Relaxed structures from a DFT study of C on Si's site at the C core of the Frank partial of vacancy type in SiC (P63mc)

They can include metastable forms and reference structures, such as a clean host or a free molecule. Learned potentials proposed many of the starting structures, and made any amorphous part.

The defect in the dipole's cell (C361Si359, charge +2), relaxed in r2SCAN:
720
Lattice="15.9459 -19.0004 0.0069 16.0182 19.0004 0.1043 0 0 12.3107" pbc="T T T"
C 15.935 -9.071 0.033
Si 14.178 -8.363 0.027
Si 19.475 -8.438 0.048
Si 10.653 -5.567 0.025
Si 7.122 5.732 0.05
C 14.194 -6.482 0.056
C 19.482 -6.55 0.073
Si 15.983 -5.929 0.073
Si 21.237 -5.868 0.075
C 16.026 -4.056 0.111
C 21.252 -4.002 0.095
C 10.687 -3.682 0.082
Si 17.794 -3.438 0.113
Si 12.529 -3.319 0.118
Si 10.775 3.77 0.13
Si 21.252 3.989 0.145
Si 16.042 4.063 0.147
C 10.697 5.608 0.095
C 16.014 5.933 0.118
C 21.278 5.851 0.105
Si 12.473 6.387 0.107
Si 17.777 6.573 0.112
C 7.132 7.637 0.055
C 12.472 8.257 0.088
C 17.77 8.464 0.088
Si 10.664 8.685 0.077
Si 15.996 9.083 0.087
C 17.866 -1.564 0.152
C 12.628 -1.476 0.211
Si 16.13 -0.932 0.165
Si 21.358 -0.915 0.151
C 16.119 0.933 0.192
C 10.898 0.972 0.22
Si 14.392 1.561 0.202
Si 19.541 1.551 0.221
C 14.297 3.416 0.154
C 19.494 3.422 0.154
Si 10.915 -0.836 0.299
C 21.275 0.915 0.304
Si 6.39 0.272 1.242
C 25.259 0.46 1.346
C 7.98 -3.345 1.423
C 2.631 -2.9 1.448
Si 4.456 -2.315 1.429
C 4.535 -0.358 1.371
Si 0.793 0.325 1.429
C 16.789 -16.753 1.47
C 18.621 -14.203 1.517
C 13.235 -14.036 1.501
Si 15.031 -13.486 1.513
Si 20.405 -13.521 1.539
C 15.043 -11.568 1.543
C 9.732 -11.096 1.521
Si 13.286 -10.82 1.538
C 7.944 -8.387 1.504
Si 11.514 -8.145 1.542
C 6.156 -5.685 1.482
Si 7.959 -5.252 1.467
Si 24.227 -1.104 1.539
C 30.899 -0.305 1.539
Si 27.187 0.532 1.479
C 6.38 2.267 1.471
Si 2.665 2.879 1.469
C 20.403 -11.596 1.566
Si 18.608 -10.997 1.559
C 18.6 -9.099 1.58
C 13.265 -8.925 1.558
C 23.927 -8.755 1.594
Si 16.831 -8.457 1.579
Si 22.12 -8.31 1.593
C 16.843 -6.567 1.607
C 22.119 -6.443 1.61
C 11.516 -6.256 1.562
Si 18.611 -5.939 1.616
Si 13.337 -5.828 1.596
Si 23.866 -5.712 1.599
C 18.644 -4.065 1.645
C 13.387 -3.972 1.642
C 23.844 -3.893 1.597
Si 20.396 -3.406 1.643
Si 9.791 -3.056 1.64
Si 25.497 -2.976 1.591
C 29.112 -2.932 1.566
C 27.367 2.522 1.563
Si 29.188 3.028 1.576
Si 8.08 3.217 1.575
Si 23.88 3.8 1.577
C 8.063 5.145 1.567
C 23.935 5.647 1.589
Si 25.756 6.004 1.602
Si 9.787 6.094 1.627
Si 20.418 6.507 1.642
C 9.801 7.973 1.615
Si 7.987 8.369 1.591
C 15.126 8.426 1.63
C 20.419 8.39 1.621
Si 23.995 8.72 1.61
Si 13.334 8.948 1.625
Si 18.657 9.076 1.623
C 13.321 10.844 1.603
C 18.641 10.975 1.604
Si 11.512 11.301 1.596
Si 22.198 11.403 1.604
Si 16.858 11.634 1.602
C 11.496 13.214 1.586
C 16.842 13.557 1.582
Si 13.217 14.09 1.579
Si 18.637 14.17 1.579
Si 14.972 16.756 1.555
Si 15.178 -3.415 1.653
C 15.258 -1.546 1.697
C 20.487 -1.545 1.684
Si 13.535 -0.908 1.728
Si 18.73 -0.937 1.694
C 13.507 0.935 1.722
C 18.692 0.928 1.75
Si 16.959 1.565 1.727
C 11.68 3.344 1.692
C 16.897 3.44 1.69
C 22.094 3.359 1.689
Si 13.424 4.004 1.687
Si 18.646 4.057 1.688
C 13.376 5.848 1.653
C 18.643 5.932 1.655
Si 15.134 6.543 1.652
Si 11.773 1.545 1.769
C 9.818 -1.198 1.897
Si 22.169 1.513 1.881
C 8.678 -0.357 2.383
C 7.276 -0.674 2.684
Si 24.48 1.275 2.832
Si 7.129 -2.612 2.929
Si 3.568 0.306 2.928
C 14.044 -16.69 3.005
Si 15.873 -16.096 3.014
C 15.916 -14.172 3.046
Si 12.383 -13.296 3.045
Si 8.847 -7.859 3.044
C 8.832 -5.956 3.025
Si 5.293 -4.981 3.015
C 5.313 -3.045 2.981
C 1.728 -0.325 2.959
C 28.062 -0.269 3.04
C 3.598 2.235 2.996
Si 5.408 2.911 3.017
Si 17.712 -13.555 3.059
C 17.719 -11.638 3.091
C 12.385 -11.381 3.073
Si 15.942 -10.968 3.087
Si 21.271 -10.896 3.111
Si 10.639 -10.569 3.063
C 15.935 -9.072 3.11
C 21.257 -9.008 3.126
C 10.602 -8.674 3.075
Si 14.178 -8.364 3.104
Si 19.476 -8.439 3.126
Si 24.799 -8.042 3.135
C 14.192 -6.482 3.132
C 24.8 -6.173 3.136
Si 15.981 -5.929 3.149
Si 10.659 -5.584 3.106
Si 26.521 -5.267 3.132
Si 22.991 -3.318 3.136
C 26.494 -3.338 3.127
Si 28.158 -2.332 3.1
C 23.153 -1.422 3.11
Si 29.962 0.357 3.074
C 24.7 3.093 3.094
Si 26.545 3.326 3.112
C 5.393 4.86 3.065
C 26.603 5.249 3.137
Si 7.134 5.712 3.108
Si 23.077 6.328 3.14
C 7.138 7.625 3.117
C 23.078 8.204 3.148
C 10.664 10.561 3.136
C 21.301 10.842 3.146
C 15.975 10.983 3.144
Si 14.176 11.555 3.139
Si 19.532 11.576 3.143
C 14.148 13.496 3.121
C 19.516 13.492 3.123
Si 15.928 14.188 3.118
C 15.905 16.118 3.097
Si 17.726 16.748 3.088
C 19.482 -6.551 3.151
Si 21.237 -5.868 3.152
C 16.024 -4.056 3.185
C 21.252 -4.002 3.173
C 10.706 -3.711 3.165
Si 17.792 -3.438 3.189
Si 12.547 -3.342 3.191
C 17.863 -1.563 3.227
Si 16.125 -0.934 3.237
Si 21.357 -0.915 3.228
C 8.993 2.861 3.166
C 14.292 3.412 3.228
C 19.494 3.421 3.231
Si 10.742 3.769 3.22
Si 21.252 3.989 3.223
Si 16.037 4.059 3.224
C 10.692 5.612 3.18
C 16.012 5.931 3.195
C 21.278 5.85 3.183
Si 12.467 6.385 3.188
Si 17.775 6.572 3.19
C 12.472 8.257 3.167
C 17.77 8.463 3.167
Si 10.663 8.683 3.154
Si 21.322 8.951 3.157
Si 15.995 9.081 3.165
C 12.677 -1.51 3.267
C 11.023 0.917 3.337
C 16.101 0.931 3.256
Si 14.366 1.555 3.264
Si 19.54 1.551 3.297
Si 10.986 -0.868 3.367
C 21.275 0.915 3.381
Si 9.229 1.057 3.473
Si 6.3 0.229 4.334
C 4.483 -0.368 4.446
C 25.259 0.46 4.424
C 16.787 -16.753 4.546
C 7.996 -3.342 4.498
C 2.621 -2.907 4.528
Si 4.441 -2.327 4.508
Si 0.788 0.325 4.507
C 6.35 2.272 4.546
Si 2.663 2.88 4.544
C 18.623 -14.202 4.592
C 13.235 -14.036 4.579
Si 15.032 -13.486 4.59
Si 20.408 -13.519 4.614
C 15.043 -11.568 4.621
C 20.406 -11.594 4.643
C 9.733 -11.096 4.599
Si 18.609 -10.997 4.635
Si 13.287 -10.821 4.616
C 13.267 -8.926 4.636
C 7.945 -8.388 4.584
Si 11.515 -8.148 4.622
C 11.518 -6.262 4.645
C 6.161 -5.685 4.559
Si 7.968 -5.25 4.551
C 29.111 -2.932 4.644
Si 24.227 -1.104 4.617
C 30.897 -0.305 4.616
Si 27.187 0.532 4.557
C 27.368 2.522 4.64
Si 14.971 16.755 4.633
C 18.599 -9.098 4.658
C 23.924 -8.755 4.669
Si 16.83 -8.456 4.656
Si 22.119 -8.309 4.67
C 16.842 -6.566 4.685
C 22.118 -6.442 4.687
Si 18.61 -5.938 4.692
Si 13.339 -5.832 4.677
Si 23.865 -5.712 4.676
C 18.643 -4.064 4.721
C 13.393 -3.979 4.725
C 23.844 -3.893 4.675
Si 15.181 -3.419 4.732
Si 20.395 -3.406 4.72
Si 9.815 -3.03 4.709
Si 25.497 -2.977 4.669
Si 29.188 3.028 4.653
Si 8.031 3.308 4.688
Si 23.88 3.8 4.655
C 8.035 5.207 4.674
C 23.935 5.647 4.667
C 13.374 5.843 4.731
C 18.642 5.931 4.733
Si 25.756 6.004 4.68
Si 9.781 6.104 4.711
Si 15.132 6.541 4.73
Si 20.418 6.506 4.72
C 9.801 7.981 4.695
Si 7.985 8.368 4.667
C 15.125 8.424 4.708
C 20.418 8.389 4.7
Si 23.995 8.72 4.689
Si 13.333 8.947 4.703
Si 18.656 9.074 4.703
C 13.32 10.843 4.681
C 18.64 10.972 4.686
Si 11.511 11.301 4.674
Si 22.2 11.404 4.684
Si 16.857 11.632 4.681
C 11.496 13.214 4.664
C 16.838 13.554 4.662
Si 13.217 14.09 4.657
Si 18.631 14.165 4.657
C 15.269 -1.552 4.776
C 20.486 -1.545 4.76
Si 13.548 -0.915 4.809
Si 18.728 -0.938 4.77
C 13.554 0.927 4.819
C 18.687 0.927 4.822
Si 16.952 1.563 4.798
C 11.678 3.322 4.765
C 16.895 3.438 4.765
C 22.094 3.359 4.766
Si 13.416 3.997 4.763
Si 18.645 4.055 4.764
C 9.957 -1.192 4.927
Si 11.823 1.512 4.864
Si 22.168 1.513 4.959
C 8.777 -0.122 5.145
C 7.332 -0.584 5.653
Si 24.48 1.275 5.91
Si 7.177 -2.535 5.987
C 1.717 -0.326 6.039
Si 3.55 0.306 6.01
C 14.044 -16.691 6.083
Si 15.873 -16.096 6.092
C 15.917 -14.172 6.124
Si 17.713 -13.554 6.136
Si 12.383 -13.296 6.123
Si 10.639 -10.568 6.142
Si 8.848 -7.855 6.124
C 8.833 -5.953 6.106
Si 5.309 -4.959 6.09
C 5.345 -3.007 6.053
C 28.062 -0.269 6.119
C 3.587 2.235 6.076
Si 5.395 2.911 6.097
C 5.387 4.866 6.146
C 17.72 -11.637 6.168
C 12.386 -11.38 6.151
Si 15.943 -10.968 6.165
Si 21.265 -10.885 6.19
C 15.936 -9.072 6.188
C 21.253 -9 6.203
C 10.602 -8.673 6.155
Si 14.178 -8.364 6.183
Si 19.473 -8.435 6.203
Si 24.798 -8.043 6.212
C 14.193 -6.483 6.214
C 19.48 -6.548 6.228
C 24.799 -6.173 6.214
Si 15.982 -5.929 6.228
Si 21.236 -5.867 6.229
Si 10.66 -5.576 6.187
Si 26.521 -5.267 6.21
C 10.706 -3.706 6.244
Si 22.991 -3.318 6.213
C 26.494 -3.338 6.205
Si 28.158 -2.332 6.178
C 23.152 -1.421 6.188
Si 29.961 0.357 6.153
C 8.99 2.865 6.247
C 24.7 3.093 6.172
Si 26.545 3.326 6.19
C 26.603 5.249 6.215
Si 7.116 5.75 6.2
Si 23.077 6.328 6.218
C 7.129 7.65 6.205
C 23.078 8.205 6.227
C 12.471 8.257 6.245
C 17.77 8.463 6.246
Si 10.663 8.687 6.232
Si 21.322 8.952 6.236
Si 15.995 9.081 6.243
C 10.664 10.563 6.214
C 21.303 10.844 6.225
C 15.974 10.983 6.223
Si 14.175 11.556 6.217
Si 19.537 11.582 6.22
C 14.147 13.495 6.199
C 19.527 13.504 6.2
Si 15.926 14.188 6.196
C 15.902 16.118 6.176
Si 17.721 16.747 6.168
C 16.026 -4.057 6.266
C 21.251 -4.001 6.25
Si 17.794 -3.439 6.268
Si 12.549 -3.338 6.272
C 17.868 -1.565 6.306
Si 16.132 -0.936 6.318
Si 21.356 -0.915 6.306
C 16.122 0.93 6.34
Si 14.394 1.554 6.347
C 14.295 3.411 6.304
C 19.493 3.42 6.307
Si 10.739 3.759 6.291
Si 21.251 3.989 6.3
Si 16.039 4.06 6.3
C 10.692 5.609 6.257
C 16.013 5.931 6.272
C 21.277 5.85 6.261
Si 12.465 6.384 6.264
Si 17.775 6.572 6.268
C 12.692 -1.51 6.355
Si 10.991 -0.873 6.428
C 11.04 0.917 6.434
Si 19.537 1.55 6.373
C 21.272 0.915 6.457
Si 9.228 1.038 6.546
Si 6.327 0.256 7.409
C 4.493 -0.355 7.512
C 25.26 0.459 7.502
C 16.785 -16.753 7.626
C 6.165 -5.674 7.636
Si 7.968 -5.229 7.625
C 7.997 -3.314 7.573
C 2.629 -2.901 7.603
Si 4.452 -2.311 7.58
Si 0.788 0.325 7.588
Si 27.187 0.532 7.635
C 6.35 2.29 7.626
Si 2.66 2.88 7.624
C 18.621 -14.201 7.672
C 13.235 -14.036 7.657
Si 15.032 -13.486 7.668
Si 20.404 -13.515 7.693
C 15.044 -11.568 7.698
C 20.404 -11.591 7.722
C 9.732 -11.095 7.677
Si 18.607 -10.996 7.714
Si 13.287 -10.819 7.694
C 18.598 -9.097 7.736
C 13.266 -8.924 7.715
Si 16.83 -8.456 7.735
C 7.946 -8.384 7.662
Si 22.118 -8.307 7.748
Si 11.514 -8.143 7.702
C 11.516 -6.254 7.728
Si 25.497 -2.977 7.746
C 29.111 -2.932 7.722
Si 24.227 -1.104 7.694
C 30.896 -0.305 7.696
C 27.368 2.522 7.718
Si 29.189 3.028 7.731
Si 23.879 3.8 7.732
C 23.935 5.647 7.744
Si 7.983 8.374 7.75
C 11.496 13.215 7.742
C 16.842 13.557 7.738
Si 13.217 14.09 7.735
Si 18.637 14.171 7.734
Si 14.971 16.756 7.712
C 23.924 -8.752 7.751
C 16.842 -6.566 7.764
C 22.117 -6.44 7.765
Si 18.61 -5.938 7.771
Si 13.338 -5.829 7.757
Si 23.865 -5.712 7.754
C 18.643 -4.064 7.801
C 13.392 -3.976 7.809
C 23.844 -3.893 7.752
Si 15.182 -3.418 7.813
Si 20.396 -3.406 7.798
Si 9.811 -3.009 7.786
C 20.486 -1.545 7.84
Si 8.032 3.327 7.75
C 11.687 3.328 7.84
C 16.897 3.438 7.843
C 22.094 3.358 7.843
Si 13.422 4 7.837
Si 18.646 4.056 7.842
C 8.03 5.222 7.752
C 13.377 5.846 7.808
C 18.643 5.931 7.81
Si 25.756 6.004 7.758
Si 9.781 6.108 7.784
Si 15.134 6.542 7.807
Si 20.418 6.507 7.798
C 9.8 7.984 7.772
C 15.126 8.426 7.786
C 20.419 8.391 7.778
Si 23.995 8.722 7.767
Si 13.334 8.948 7.779
Si 18.657 9.077 7.78
C 13.32 10.844 7.759
C 18.642 10.977 7.763
Si 11.511 11.302 7.752
Si 22.202 11.411 7.761
Si 16.858 11.634 7.758
C 15.275 -1.552 7.86
Si 13.556 -0.913 7.887
Si 18.729 -0.939 7.851
C 13.576 0.929 7.899
C 18.693 0.926 7.904
Si 11.851 1.52 7.929
Si 16.96 1.563 7.88
C 9.942 -1.17 8.003
Si 22.167 1.513 8.035
C 8.77 -0.075 8.231
C 7.297 -0.545 8.778
Si 24.48 1.275 8.987
C 5.345 -2.999 9.129
Si 7.171 -2.509 9.062
C 1.729 -0.323 9.118
Si 3.569 0.309 9.088
C 14.044 -16.69 9.162
Si 15.873 -16.096 9.171
C 15.916 -14.172 9.203
Si 17.712 -13.554 9.215
Si 12.383 -13.295 9.201
C 17.719 -11.637 9.247
C 12.385 -11.38 9.228
Si 15.942 -10.967 9.243
Si 10.638 -10.567 9.219
C 10.6 -8.671 9.233
Si 8.848 -7.847 9.201
C 8.831 -5.938 9.184
Si 5.311 -4.95 9.166
C 28.063 -0.269 9.197
Si 29.962 0.358 9.232
C 3.59 2.238 9.155
Si 5.394 2.921 9.171
C 24.7 3.093 9.249
C 5.386 4.871 9.225
Si 17.729 16.751 9.245
Si 21.265 -10.888 9.271
C 15.935 -9.071 9.266
C 21.254 -9.002 9.282
Si 14.178 -8.362 9.262
Si 19.474 -8.436 9.281
Si 24.798 -8.041 9.291
C 14.192 -6.48 9.293
C 19.481 -6.549 9.306
C 24.799 -6.172 9.292
Si 15.982 -5.929 9.308
Si 21.236 -5.867 9.307
Si 10.656 -5.558 9.268
Si 26.521 -5.267 9.288
C 16.025 -4.056 9.346
C 21.252 -4.001 9.328
C 10.697 -3.675 9.331
Si 17.793 -3.439 9.348
Si 22.991 -3.318 9.291
C 26.494 -3.337 9.282
Si 28.158 -2.332 9.256
C 23.153 -1.421 9.266
C 9.005 2.902 9.307
Si 26.545 3.326 9.267
C 26.603 5.249 9.292
C 10.698 5.618 9.332
Si 7.118 5.742 9.284
C 16.015 5.933 9.35
C 21.278 5.85 9.338
Si 23.077 6.329 9.295
Si 12.47 6.389 9.34
Si 17.777 6.574 9.345
C 7.132 7.644 9.29
C 23.078 8.205 9.303
C 12.472 8.26 9.322
C 17.771 8.465 9.323
Si 10.663 8.687 9.31
Si 21.323 8.955 9.313
Si 15.996 9.083 9.32
C 10.664 10.564 9.293
C 21.305 10.849 9.302
C 15.976 10.985 9.3
Si 14.176 11.557 9.294
Si 19.538 11.586 9.297
C 14.149 13.497 9.277
C 19.529 13.509 9.277
Si 15.929 14.19 9.274
C 15.907 16.12 9.254
Si 12.544 -3.327 9.351
C 17.867 -1.565 9.388
C 12.683 -1.498 9.435
Si 16.13 -0.935 9.401
Si 21.357 -0.915 9.384
C 16.125 0.93 9.424
Si 14.401 1.557 9.426
C 14.301 3.413 9.383
C 19.493 3.421 9.386
Si 10.752 3.777 9.36
Si 21.252 3.989 9.378
Si 16.044 4.062 9.378
Si 10.983 -0.854 9.503
C 11.071 0.934 9.496
C 21.274 0.915 9.536
Si 19.54 1.55 9.453
Si 9.282 1.109 9.56
Si 6.366 0.274 10.487
C 4.522 -0.352 10.594
C 25.259 0.46 10.579
C 16.788 -16.752 10.705
C 13.235 -14.035 10.734
Si 15.031 -13.486 10.746
C 7.945 -8.384 10.737
C 6.167 -5.668 10.714
Si 7.967 -5.219 10.704
C 7.988 -3.292 10.654
C 2.635 -2.897 10.682
Si 4.461 -2.303 10.658
Si 0.795 0.326 10.665
Si 27.187 0.532 10.713
C 6.354 2.297 10.694
Si 2.664 2.88 10.703
C 18.621 -14.202 10.751
Si 20.404 -13.519 10.774
C 15.043 -11.567 10.776
C 20.404 -11.594 10.802
C 9.732 -11.095 10.754
Si 18.607 -10.997 10.792
Si 13.286 -10.819 10.771
C 18.599 -9.098 10.814
C 13.265 -8.924 10.792
C 23.925 -8.753 10.829
Si 16.83 -8.456 10.812
Si 22.119 -8.308 10.826
Si 11.514 -8.142 10.777
C 16.843 -6.566 10.841
C 22.118 -6.441 10.843
C 11.516 -6.252 10.8
Si 18.611 -5.939 10.849
Si 13.337 -5.824 10.835
Si 23.865 -5.712 10.832
C 23.844 -3.892 10.83
Si 25.497 -2.976 10.824
C 29.112 -2.931 10.799
Si 24.227 -1.104 10.772
C 30.901 -0.304 10.774
C 27.367 2.522 10.796
Si 29.188 3.028 10.809
Si 8.03 3.297 10.816
Si 23.88 3.8 10.81
C 8.041 5.195 10.842
C 23.935 5.647 10.822
Si 25.756 6.004 10.835
Si 7.984 8.373 10.83
Si 23.995 8.723 10.843
C 13.321 10.845 10.837
C 18.643 10.979 10.84
Si 11.512 11.302 10.83
Si 22.203 11.414 10.838
Si 16.86 11.636 10.835
C 11.496 13.215 10.82
C 16.844 13.559 10.816
Si 13.218 14.091 10.812
Si 18.64 14.175 10.811
Si 14.973 16.757 10.789
C 18.644 -4.065 10.879
C 13.385 -3.966 10.889
Si 15.179 -3.416 10.892
Si 20.396 -3.406 10.876
Si 9.788 -2.964 10.87
C 15.261 -1.55 10.943
C 20.488 -1.545 10.918
Si 18.731 -0.938 10.929
C 11.699 3.332 10.914
C 16.897 3.44 10.923
C 22.094 3.359 10.921
Si 13.436 4.006 10.915
Si 18.647 4.057 10.92
C 13.38 5.849 10.884
C 18.643 5.932 10.888
Si 9.785 6.105 10.862
Si 15.137 6.545 10.884
Si 20.419 6.508 10.875
C 9.8 7.98 10.851
C 15.127 8.427 10.863
C 20.419 8.391 10.854
Si 13.335 8.949 10.857
Si 18.658 9.079 10.857
Si 13.538 -0.913 10.972
C 13.575 0.928 10.987
C 18.694 0.927 10.984
Si 11.871 1.533 10.981
Si 16.961 1.565 10.963
C 9.902 -1.093 11.114
Si 22.168 1.513 11.114
C 8.835 0.104 11.447
C 7.353 -0.421 11.924
Si 24.48 1.275 12.065
C 14.044 -16.69 12.239
Si 15.874 -16.096 12.248
Si 5.317 -4.947 12.245
C 5.36 -2.982 12.21
Si 7.194 -2.489 12.16
C 1.737 -0.324 12.197
Si 3.584 0.306 12.166
C 9.514 1.26 12.197
C 3.6 2.235 12.235
C 15.916 -14.172 12.28
Si 17.712 -13.555 12.293
Si 12.383 -13.296 12.278
C 17.718 -11.638 12.324
C 12.385 -11.38 12.305
Si 15.942 -10.968 12.32
Si 21.267 -10.891 12.348
Si 10.638 -10.568 12.296
C 10.6 -8.673 12.308
Si 8.847 -7.854 12.276
C 8.83 -5.948 12.256
Si 28.159 -2.332 12.333
C 23.154 -1.421 12.343
C 28.063 -0.268 12.274
Si 29.963 0.358 12.308
C 9.083 2.683 12.325
Si 5.406 2.911 12.251
C 24.7 3.093 12.327
Si 26.545 3.326 12.345
C 5.389 4.862 12.306
C 15.908 16.12 12.331
Si 17.73 16.751 12.322
C 21.255 -9.004 12.359
Si 24.799 -8.042 12.369
C 24.8 -6.172 12.369
Si 26.521 -5.267 12.365
Si 22.991 -3.318 12.369
C 26.494 -3.337 12.36
C 26.603 5.249 12.37
Si 23.077 6.329 12.372
C 23.078 8.205 12.38
Si 21.322 8.953 12.389
C 10.664 10.562 12.37
C 21.304 10.845 12.376
C 15.976 10.985 12.377
Si 14.176 11.557 12.372
Si 19.54 11.586 12.375
C 14.149 13.497 12.354
C 19.533 13.513 12.355
Si 15.929 14.19 12.351
